Calculated properties

When the interface between AlPt and a-Al2O3 is calculated with r2SCAN with HSE06 band edges (remark: a learned potential made the glass; doubtful), the E_F − E_v at the interface is 4.08 eV.